DFT results

bare tungsten(110), WOCl4 adsorbed on a full inhibitor layer of aniline (bound by aniline → C6H6N* + ½ H2; 2.7 per nm²), 1.48 nm² cell, gas at 10 Pa by transition-state theory on rev-vdW-DF2//r2SCAN+rVV10 (remark: not checked against measurements; each molecule is taken to wait as the bound ion; the adsorbed precursor is ionized, so this holds only at about one per cell; with estimated vibrations) → lg θ_eq for molecular adsorption at 400 °C, with no reactions considered -1.5
non-crystalline HfO2 with 6.7 surface OH groups per square nanometer, HfCl4 adsorbed on a full inhibitor layer of pinacolborane (bound by HBpin + H* → BC6H12O2* + H2; 3.3 per nm²), less one molecule per cell,, 1.19 nm² cell, gas at 10 Pa by transition-state theory on optB88-vdW//r2SCAN+rVV10 (remark: not checked against measurements; it binds more strongly between the inhibitors; one patch of a glass that a learned potential made; with estimated vibrations) → lg θ_eq for molecular adsorption at 250 °C, with no reactions considered -5.8
bare TiN(100) surface, (1,3-cyclohexadiene)(p-cymene)ruthenium adsorbed on a full inhibitor layer of bis(dimethylamino)dimethylsilane (bound by SiMe2(NMe2)2 → SiC4H12N* + C2H6N*; 1.1 per nm²), less one molecule per cell,, 1.78 nm² cell, gas at 10 Pa by transition-state theory on r2SCAN+rVV10 (remark: not checked against measurements; with estimated vibrations) → lg θ_eq for molecular adsorption at 250 °C, with no reactions considered -2.8
bare Ru(0001), bis(ethylcyclopentadienyl)ruthenium adsorbed on a full inhibitor layer of phenylphosphonic acid (bound by PhPO3H2 → PC6H6O3* + ½ H2; 1.9 per nm²), less one molecule per cell,, 1.57 nm² cell, gas at 10 Pa by transition-state theory on r2SCAN+rVV10 (remark: not checked against measurements; with estimated vibrations) → lg θ_eq for molecular adsorption at 250 °C, with no reactions considered 0.0